At the r2SCAN meta-GGA level, a Ga atom (bonded to 4 O; 3.97 Å from the defect) at an O vacancy (charge +2; the missing O was bonded to 1 In, 1 Ga and 2 Zn; nearest metals Zn at 2.2 Å, Zn at 2.4 Å, In at 2.4 Å, Ga at 3.0 Å and In at 3.6 Å) in amorphous InGaZnO4 (remark: such values missed their lab check; a learned potential made the glass; includes a lasting rearrangement of the glass; the sign means little, as η is near 1) shows a quadrupole coupling C_Q of ⁷¹Ga of -25.3 MHz and a field-gradient asymmetry η of 0.99.
At the RPBE//rev-vdW-DF2 level, Co(PF3) surface species on a CoSi2(111) slab with silicon termination (remark: the same calculation in rev-vdW-DF2 missed its lab check) shows a formation energy (against Co(s), HF(g), PH3(g) and H2(g)) of -2.70 eV.
According to RPBE on rescaled r²SCAN geometries, the substitutional Mg-F pair (both on Cu sites) in Cu (No. 225) (separated by 1.90 Å, their lattice sites by 2.53 Å, 4 host atoms adjacent to both, 108-site supercell) (remark: the same calculation in r2SCAN missed its lab check on indium's pairs in Cu and Ag) has a binding energy (positive if they attract) of 0.714 eV.
According to optB88-vdW//r²SCAN+rVV10, the reaction PhPO3H2 → C6H6O3P* + H* (by C-H scission; PhPO3H2 = phenylphosphonic acid) on bare Mo(110) (1.12 nm² cell) (remark: r2SCAN+rVV10 missed its lab check on barriers) has an activation barrier (from the adsorbed state) of 0.90 eV and a transition-state energy (relative to the separated reactants) of -2.66 eV.
According to PBE0-D3(BJ)//ωB97X-D3(BJ), the gas-phase dissociation Ge(allyl)Cl3 → Ge(allyl)Cl2 + Cl (remark: not checked against measurements) has a bond dissociation energy at 0 K of 3.89 eV.
According to r²SCAN with semicore states, a Ga atom (bonded to 5 O at 1.86 to 2.01 Å) in amorphous indium gallium zinc oxide with an atomic ratio of In:Ga:Zn = 1:2:1 (defect-free, melt-quenched sample 3) (remark: such values missed their lab check; a learned potential made the glass) has a quadrupole coupling C_Q of ⁷¹Ga of 8.5 MHz.
According to PBEsol + Kubo-Greenwood, aluminum atoms randomly occupying ruthenium lattice sites in Ru (No. 194) (defect-to-lattice-site ratio 3.1:100, frozen ions, orientationally averaged) (remark: not checked against measurements) has a residual resistivity of 20.2 μΩ cm and a residual resistivity per defect concentration of 6.5 μΩ cm per % of sites.
At the r2SCAN meta-GGA level, N-decorated O vacancy near the interface of amorphous Al2O3 on amorphous InGaZn4O7 (1.9 angstroms inside the Al2O3 (amorphous) from interface 1) (remark: one site in one model; a metastable level in HSE06; includes a wider rearrangement of the stack; its depth differs with its charge; the same calculation in HSE06 missed its lab check) shows a transition level above valence band of amorphous InGaZn4O7 (+3/+2) of 1.20 eV and a transition level above valence band of amorphous InGaZn4O7 (+2/+1) of 0.67 eV.
According to HSE06 (partly with r²SCAN force constants) + T-matrix and Boltzmann transport, a Pb substitutional on Si (PbSi) in 4H-SiC (4H polytype, hexagonal Si site, neutral charge state, defect concentration 1 × 10²⁰ cm⁻³, orientationally averaged) (remark: the same calculation in r2SCAN missed its lab check; from a small supercell, whose images affect the defect strongly) has a reduction of the lattice thermal conductivity at 300 K of 70 % and an added thermal resistivity at 300 K of 4.9 m K/kW.
According to optB88-vdW//r²SCAN+rVV10, the reaction F* + MoCl5 → Cl* + MoFCl4 on amorphous SiO2 bearing 4.1 fluorine atoms per square nanometer (cell footprint 1.45 nm²) (remark: r2SCAN+rVV10 missed its lab check on barriers; one patch of a glass that a learned potential made; the slab has a lower form) has an activation barrier (from the adsorbed state) of 1.21 eV and a transition-state energy (relative to the separated reactants) of 0.38 eV.
According to HSE06 on r²SCAN+rVV10 geometries, Sc-substituted GaN in the layered hexagonal phase, kept flat, with Sc at 58.3% cation-site occupancy (zero external stress, random alloy modelled by one Sc28Ga20N48 SQS) (remark: this method missed its lab check) has a calculated band gap (counting any defect levels) of 2.48 eV.
At the PBEsol ΔSCF on r²SCAN geometries level, the Al–S complex (AlSi–SSi) in Si (charge +1, atom: Al with 3 Si at 2.41 to 2.42 Å and 1 S at 2.49 Å, part of the defect) (remark: such values missed their lab check, which had only other elements; one k-point can split like atoms by about 0.3 eV) shows a core-level Al 2p binding-energy shift (relative to Al on Si's site at charge -1) of 1.50 eV.
At the r²SCAN+rVV10 level, Al (single atom) / free-standing pristine 1L InSe (relaxed adsorption geometry) (remark: this method missed its lab check) shows a distance from the sheet's mid-plane of 4.34 Å.
At the r²SCAN+rVV10 level, GeH4 adsorbed on β-Si3N4(0001) with 6.0 NH2 and 6.0 NH per nm² (coverage 0.67 per nm², intact) shows a deformation energy of the surface of 0.01 eV, a deformation energy of the adsorbate of 0.00 eV, an interaction energy of the deformed adsorbate and surface of -0.24 eV, a nonlocal dispersion term of the adsorption energy of -0.15 eV, a zero-point energy change on adsorption of 0.03 eV and a highest harmonic wavenumber of the adsorbate of 2198 cm-1.
According to HSE06 on r²SCAN geometries, an O atom (bonded to 2 In, 1 Ga and 1 Zn; 2.52 Å from the defect) at an O vacancy holding one H (charge -1; as H on metal; the missing O was bonded to 2 In and 2 Zn; nearest metals Zn at 1.5 Å, Zn at 2.1 Å, In at 2.5 Å, In at 2.5 Å and In at 2.9 Å) in amorphous indium gallium zinc oxide with an atomic ratio of In:Ga:Zn = 2:1:1 (remark: such values missed their lab check; a learned potential made the glass; it may ionize in a larger cell; metals trap two of the electrons, and in HSE06 such forms are almost never as stable as charge +1; includes a lasting rearrangement of the glass) has a quadrupole coupling C_Q of ¹⁷O of -3.08 MHz.
According to CCSD(T)//ωB97X-D3(BJ), the gas-phase dissociative electron attachment e⁻ + NCl2Br → NClBr⁻ (as loosely held pieces) + Cl (remark: not checked against measurements) has a thermochemical threshold energy at 0 K of -0.75 eV.
According to scalar-relativistic LDA, a free pair of neutral boron and barium atoms (lowest electronic state found, relative to the separated-atom limit) (remark: not checked against measurements) has an interaction energy (0.15 Å apart) of 9138.8 eV, an interaction energy (0.2 Å apart) of 5295.7 eV, an interaction energy (0.25 Å apart) of 3284.3 eV, an interaction energy (0.3 Å apart) of 2163.1 eV, an interaction energy (0.35 Å apart) of 1505.4 eV and an interaction energy (0.4 Å apart) of 1091.5 eV.
According to r2SCAN meta-GGA, a Zn atom (bonded to 4 O; 3.78 Å from the defect) at an O vacancy (charge 0; the missing O was bonded to 1 In, 1 Ga and 2 Zn; nearest metals Ga at 1.7 Å, Zn at 1.7 Å, In at 1.8 Å, Zn at 2.3 Å and In at 3.4 Å) in amorphous indium gallium zinc oxide with an atomic ratio of In:Ga:Zn = 1:1:2 (remark: not checked against measurements; a learned potential made the glass; with the core hole its sign may differ) has an initial-state Zn 1s binding-energy shift (relative to its element's mean in the defect-free film) of 0.25 eV and an initial-state Zn 1s binding-energy shift (relative to the same atom without the defect) of 0.01 eV.
According to r²SCAN molecular dynamics, the recoil ejection of Hf from the surface of fluorinated monoclinic HfO2(001), with 7.6 bridging F per nm² (kick along the outward normal to the Hf atom, which has 4 Hf-O and 2 Hf-F bonds to the surface and lies 1.13 Å below the highest atom, 1.06 nm² cell at 0 K, one trajectory after a recoil of 17.35 eV) (remark: may be off, as the trajectory didn't conserve energy well) has a gain in potential energy (at 13.72 fs) of 2.18 eV, a gain in potential energy (at 25.44 fs) of 3.91 eV, a gain in potential energy (at 41.09 fs) of 5.84 eV, a gain in potential energy (at 58.63 fs) of 7.76 eV, a gain in potential energy (at 76.63 fs) of 9.80 eV and a gain in potential energy (at 103.55 fs) of 10.63 eV.
According to HSE06+rVV10 on r²SCAN+rVV10 geometries, one Ir atom on free-standing pristine monolayer 1H-WSe2, at 4% biaxial tension (remark: not checked against measurements) has a barrier to pass through the sheet from its deepest site of 2.27 eV.
According to rev-vdW-DF2, the splitting of adsorbed Ta(NH)Cl into adsorbed TaNCl and one hydrogen adatom on the nitrogen-terminated (10-11) plane of epsilon-phase TaN (remark: this method missed its lab check) has an activation barrier from the adsorbed reactant of 0.76 eV.
According to r²SCAN+rVV10, a shorted capacitor of wurtzite GaN (0001) between B-ended TiB2(0001) electrodes (8 cation planes thick, AlB2-type TiB2 strained to fit the film, abrupt single-domain model) (remark: not checked against measurements; the electrode is strained by up to 5.2%) has an out-of-plane strain in the film's middle (relative to the bulk at the same in-plane lattice) of 0.1 %.
According to PBE0-D3(BJ)//ωB97X-D3(BJ), the reaction SiH2Br(g) → SiH2(g) + Br(g) (remark: not checked against measurements) has a bond dissociation energy at 0 K of 3.23 eV.
At the PW6B95-D3(BJ)//ωB97X-D3(BJ) level, the gas-phase oxidative addition Rh(acac) + H2O → RhH(acac)(OH) (acac: acetylacetonate) (remark: the same calculation in ωB97M-V missed its lab check on transition metals' reaction enthalpies; a ground state's spin is unsure) shows a reaction enthalpy at 298 K of -63.2 kJ/mol.
At the r2SCAN meta-GGA level, BN (No. 216) (stretched along [100], otherwise unconstrained) shows a strain energy (at 15% tensile strain) of 296.4 meV/atom, a strain energy (at 17.5% tensile strain) of 397.5 meV/atom, a strain energy (at 20% tensile strain) of 510.9 meV/atom, a strain energy (at 22.5% tensile strain) of 635.6 meV/atom and a strain energy (at 25% tensile strain) of 770.5 meV/atom.
At the r²SCAN+rVV10 on rescaled r²SCAN geometries level, P at a vacancy trap on the Al sublattice of Al3Sc (No. 221) (phosphorus with 4 Sc and 8 Al in its coordination shell) (remark: not checked against measurements) shows a binding energy of interstitial P to the vacancy (positive if they attract, without zero-point energy) of 3.13 eV and a binding energy of interstitial P to the vacancy (positive if they attract, with zero-point energy from r2SCAN) of 3.15 eV.
According to DD-PBE0 on r²SCAN geometries, Ge_i in amorphous InGaZnO4 (in charge state +4, mean value across supercells) (remark: not checked against measurements; a learned potential made the glass; a saddle is unconfirmed; a lower path may be missing) has a barrier to migrate 10 Å from its lowest site of 5.36 eV.
According to r²SCAN-D4//PBE0-D3(BJ), the gas-phase reaction GeH2(CO) → GeH2 + CO (remark: not checked against measurements) has a bond dissociation enthalpy at 298 K of 107.9 kJ/mol.
According to r2SCAN meta-GGA, the asymmetric 22.6° grain boundary (13 -11 3)/(7 13 -9) (Σ13) in fcc Ir has a radius of the largest interstitial hole, to the nearest nucleus of 2.28 Å.
According to r²SCAN+rVV10, initially clean monoclinic ZrO2(-111) with 0.8 HCl per nm² adsorbed (simulation cell with a 1.33 nm² cross-section parallel to the surface) (remark: from a provisional projection) has a mean ICOHP of the intact back bonds to O before the modification (surface Zr bonded to 1 Cl of the added atoms) of -4.45 eV and a mean ICOHP of the intact back bonds to O after the modification (surface Zr bonded to 1 Cl of the added atoms) of -3.94 eV.
According to r²SCAN on HSE06 geometries, a vacancy of Al in wurtzite AlN (P63mc) (charge 0, spin 3/2, about C3v symmetry, nucleus: N with 4 Al at 1.88 to 1.90 Å, 2.94 Å from the atom with the most spin, mean of 6 alike) (remark: in a test radical the isotropic part was over 25% off the all-electron value) has an isotropic ¹⁴N hyperfine coupling a of 1.15 MHz and an axial ¹⁴N hyperfine coupling b (A∥ = a + 2b) of 0.68 MHz.
At the HSE06 hybrid DFT level, a Mg substitutional on Cd (MgCd) in wurtzite CdSe (No. 186) shows an only stable charge of 0.00 e.